Computed values

## Cr3VW2 (P4/mmm), (110) surface plane, 8.4 Å thick film
PBEsol+DMFT results
largest local d moment surviving at long times in the paramagnet: 0.460 Bohr magnetons
instantaneous d-shell moment (maximum over sites): 2.111 Bohr magnetons
effective mass enhancement: 1.291

## MgTe (Imm2), Bi substituting for Te, under +0.5% of biaxial strain in the (110) plane, 1 in 16
MACE-MPA-0 (machine-learned potential) results
ΔE_sub: 1.91 eV

## Li3VOF5 (P1), Sc substituting for V, 1 in 4
r2SCAN meta-GGA results
ΔE_sub: -1.05 eV

## RbLiPbCl6 (P312), neutral Kr interstitial, 27-atom cell
DD-RSH-CAM results
remark: doubtful
calculated width of the largest electronic gap close to E_F: 4.580 eV

## MoNi3 (P63/mmc), (10-10) surface plane, 8.7 Å thick film
GGA-PBEsol results
average DOS within approximately ±0.2 eV of the Fermi level: 0.910 states/eV per atom

## As2Ga3In3Sb4 (C222)
DFT-LDA results
average DOS within approximately ±0.4 eV of the Fermi level: 0.414 states/eV per atom

## Nb6S16SnW (Pm)
PET-OMAD-S (machine-learned potential) results
remark: doubtful: it includes the strain energy of another functional's geometry
Nb3WS8–Nb3SnS8 mixing energy (R3m endmembers as reference): 42.23 meV atom⁻¹

## β-W-type InNb3, zinc dopant on a niobium site (Zn_Nb), sublattice concentration 1/24
HSE06 hybrid DFT results
average DOS within approximately ±0.4 eV of the Fermi level: 0.826 states/eV per atom